DFT results

Crystal; Space group; Functional; Remark; Result
C2NbMo3; P-3m1; HSE06; -; "density of states within about 0.4 eV of the Fermi energy 0.346 states/eV per atom; ΔH_mix relative to CMo₂ (P-3m1) and CNb₂ (P-3m1) -31.11 meV atom⁻¹"
rhombohedral In₂S₂Te; R3m, rhombohedral; RPA@r2SCAN; -; ΔH_f -0.57 eV atom⁻¹
Sc2ZnGeO6; R-3; HSE06; doubtful; directional harmonic mean hole mass ⟨1/m_h*⟩⁻¹ 3.241 m₀
trigonal Ba₃Al₂WO₉; P-3m1, trigonal; r2SCAN+D3(BJ); -; volume per atom 12.3 Å^3/atom